Compound	System	Functional	Remark	Initial-state O 1s binding energy relative to the average for oxygen in the defect-free film [eV]	O 1s binding energy shift without final-state effects, relative to the same atom in the absence of the defect [eV]
amorphous GaZnO_x (Ga/Zn = 5/1)	O atom (bonded to 3 Ga; 2.87 Å from the defect) at an O vacancy (charge 0; the missing O was bonded to 2 Ga and 2 Zn; nearest metals Ga at 1.5 Å, Ga at 1.7 Å, Zn at 2.5 Å, Zn at 2.6 Å and Ga at 3.3 Å)	r2SCAN	not checked against measurements; a learned potential made the glass; with the core hole its sign may differ	0.35	0.01
amorphous mixed oxide of indium, gallium and zinc in the atomic proportions 3:1:2	O atom (bonded to 4 In; 2.69 Å from the defect) at interstitial H (charge -1; as a hydroxyl; nearest metals Zn at 2.4 Å, Zn at 2.4 Å, In at 2.6 Å, In at 2.7 Å and In at 2.9 Å)	r2SCAN	not checked against measurements; a learned potential made the glass; the structure isn't a minimum in HSE06; it may ionize in a larger cell; metals trap two of the electrons, and in HSE06 such forms are almost never as stable as charge +1; includes a lasting rearrangement of the glass; without the cell's charged background, about 0.2 eV higher per unit of positive charge; with the core hole its sign may differ	0.23	-0.18
a-InGaZnO₄ at a low density of 4.75 g/cm³	O atom (bonded to 2 In and 1 Ga; 3.26 Å from the defect) at an O vacancy holding one H (charge -1; as H on metal; the missing O was bonded to 3 In; nearest metals In at 1.6 Å, In at 1.9 Å, In at 2.1 Å, Zn at 3.0 Å and Zn at 3.3 Å)	r2SCAN	not checked against measurements; a learned potential made the glass; it may ionize in a larger cell; metals trap two of the electrons, and in HSE06 such forms are almost never as stable as charge +1; without the cell's charged background, about 0.2 eV higher per unit of positive charge; with the core hole its sign may differ	-0.89	-0.25
amorphous mixed oxide of indium, gallium and zinc in the atomic proportions 1:1:2	O atom (bonded to 4 Zn; 2.18 Å from the defect) at an O vacancy (charge 0; the missing O was bonded to 1 In, 1 Ga and 2 Zn; nearest metals Zn at 1.6 Å, In at 1.9 Å, Zn at 2.3 Å, Ga at 2.5 Å and Zn at 3.2 Å)	r2SCAN	not checked against measurements; a learned potential made the glass; it may ionize in a larger cell; includes a lasting rearrangement of the glass; with the core hole its sign may differ	0.54	0.28
amorphous InGaO_x (In/Ga = 1/2)	O atom (neighbours Ga at 1.88 Å (which has 5 O), Ga at 2.02 Å (6 O), In at 2.17 Å (6 O), In at 2.33 Å (6 O); 2.68 Å from the defect) at an O vacancy (charge +2; the missing O was bonded to 1 In and 2 Ga; nearest metals Ga at 2.1 Å, In at 2.1 Å, Ga at 2.2 Å, Ga at 2.6 Å and Ga at 3.4 Å)	r2SCAN	not checked against measurements; a learned potential made the glass; includes a lasting rearrangement of the glass; without the cell's charged background, about 0.2 eV higher per unit of positive charge; with the core hole its sign may differ	0.34	0.88
amorphous In2O3	O atom (bonded to 4 In; to 3 In without the defect; 2.96 Å from the defect) at an O vacancy holding one H (charge -1; as H on metal; the missing O was bonded to 3 In; nearest metals In at 2.1 Å, In at 2.4 Å, In at 2.5 Å, In at 3.2 Å and In at 3.6 Å)	r2SCAN	not checked against measurements; a learned potential made the glass; it may ionize in a larger cell; metals trap two of the electrons, and in HSE06 such forms are almost never as stable as charge +1; includes a lasting rearrangement of the glass; without the cell's charged background, about 0.2 eV higher per unit of positive charge; with the core hole its sign may differ	0.48	-0.29
amorphous InZnO_x (In/Zn = 2/1)	O atom (bonded to 2 In and 1 Zn; 3.84 Å from the defect) at an O vacancy (charge 0; the missing O was bonded to 3 In; nearest metals In at 1.4 Å, In at 2.1 Å, In at 2.4 Å, In at 3.3 Å and In at 3.3 Å)	r2SCAN	not checked against measurements; a learned potential made the glass; with the core hole its sign may differ	-0.79	-0.12
amorphous In-Ga-Zn oxide (In:Ga:Zn = 1:1:4)	O atom (bonded to 1 Ga and 3 Zn; 3.97 Å from the defect) at interstitial H (charge +1; as a hydroxyl; nearest metals Zn at 2.3 Å, Zn at 2.4 Å, Zn at 2.4 Å, In at 2.5 Å and Zn at 2.6 Å)	r2SCAN	not checked against measurements; a learned potential made the glass; includes a lasting rearrangement of the glass; without the cell's charged background, about 0.2 eV higher per unit of positive charge; with the core hole its sign may differ	-0.03	0.06